DFT results

Q: What does HSE06 give for a P-for-Al substitution in wurtzite aluminum nitride (charge +1, spin 1/2, about Cs symmetry, nucleus: Al with 4 N at 1.88 to 1.90 Å, 5.18 Å from the atom with the most spin, mean of 2 alike) (remark: this charge is never the stable one)?
A: The ²⁷Al CQ is 1.82 MHz, the quadrupole asymmetry parameter is 0.57, the spin-up minus spin-down electron count in the atom's Voronoi cell is 0.003 electrons, the s-projected spin magnetization within the atom's PAW sphere is 0.002 electrons and the p-projected spin magnetization within the atom's PAW sphere is 0.001 electrons.

Task: estimate the HSE06 result for an interstitial H atom in theta-alumina (charge 0, spin 1/2, about Cs symmetry, nucleus: Al with 4 O at 1.76 to 1.82 Å and 1 H at 1.98 Å, 1.98 Å from the atom with the most spin, mean of 2 alike) (remark: this charge is never the stable one).
Answer: ²⁷Al CQ 4.47 MHz, quadrupole asymmetry parameter 0.36, spin-up minus spin-down electron count in the atom's Voronoi cell 0.026 electrons, p-projected spin magnetization within the atom's PAW sphere 0.010 electrons and d-orbital spin population in the atom's PAW sphere 0.012 electrons